Simulation summary

Task: estimate the r2SCAN meta-GGA result for Ca4TiSiO8 [Cmmm, #65] (remark: doubtful).
Answer: hole conductivity effective mass (directional harmonic mean) 1.394 m₀

Task: estimate the GFN1-xTB (tight binding) result for TiGe3C4 [P3m1].
Answer: hole conductivity effective mass (directional harmonic mean) 0.828 m₀, Hill shear modulus 81.35 GPa, Young's modulus E in the Hill approximation 208.3 GPa, elastic stiffness constant C11 295.7 GPa and elastic stiffness constant C12 105.7 GPa

Task: estimate the r2SCAN+D3(BJ) result for CaNa2S2 [P-3m1, #164].
Answer: hole conductivity effective mass (directional harmonic mean) 1.489 m₀

Task: estimate the AM05 result for ordered AlAs0.5Sb0.5 [P3m1, #156].
Answer: hole conductivity effective mass (directional harmonic mean) 0.226 m₀

Task: estimate the DFT (PBEsol) result for K2LiSb [R3m, #160] (remark: doubtful).
Answer: hole conductivity effective mass (directional harmonic mean) 0.342 m₀

Q: What does revTPSS give for ordered In0.2Al0.8As0.2P0.2Sb0.6 [Cm, #8] (remark: doubtful)?
A: The hole conductivity effective mass (directional harmonic mean) is 0.208 m₀.

Q: What does rev-vdW-DF2 give for Cd5ZnSe3STe2 [Cm, #8] (remark: doubtful: the gap is so narrow that the bands may be inverted)?
A: The hole conductivity effective mass (directional harmonic mean) is 0.121 m₀.

Task: estimate the DFT-LDA result for BaCdS2O8 [R-3, #148] (remark: doubtful).
Answer: hole conductivity effective mass (directional harmonic mean) 3.478 m₀

Q: What does mBEEF give for GaAl4As4Bi [I-4m2, #119]?
A: The hole conductivity effective mass (directional harmonic mean) is 0.345 m₀.

Q: What does AM05 give for CsRbInGaO4 [I-4]?
A: The hole conductivity effective mass (directional harmonic mean) is 2.185 m₀.

Q: What does DFT (PBEsol) give for BaPtWO6 [P312, #149]?
A: The hole conductivity effective mass (directional harmonic mean) is 1.371 m₀, the Hill shear modulus is 33.59 GPa, the Young's modulus E in the Hill approximation is 90.34 GPa, the elastic stiffness constant C11 is 180.3 GPa and the elastic stiffness constant C12 is 105.8 GPa.

Task: estimate the AM05 result for strontium orthosilicate [P21/m, #11] (remark: doubtful).
Answer: hole conductivity effective mass (directional harmonic mean) 3.158 m₀